Formula	Space group	System	Theory	Result
Mo6WTa5	Immm, #71	(001) slab, 20.3 Å thick film	r²SCAN	average nearest-neighbor distance ⟨dNN⟩ 2.742 Å; separation of the film's two opposite outermost atomic planes 18.04 Å; minimum atomic pair distance r_min 2.698 Å
NbSiSe	P4/nmm	sheet, 1 layer	r2SCAN+D3(BJ)	average nearest-neighbor distance ⟨dNN⟩ 2.584 Å; thickness between the outermost atoms 6.455 Å; a-axis length 3.416 Å
ZnNiAs	P4/nmm, #129	(001) slab, 5.5 Å thick film	r²SCAN	average nearest-neighbor distance ⟨dNN⟩ 2.485 Å; separation of the film's two opposite outermost atomic planes 3.239 Å; minimum atomic pair distance r_min 2.452 Å
Ru6WTi5	Immm, #71	(001) slab, 19.4 Å thick film	r²SCAN	average nearest-neighbor distance ⟨dNN⟩ 2.607 Å; separation of the film's two opposite outermost atomic planes 17.64 Å; minimum atomic pair distance r_min 2.471 Å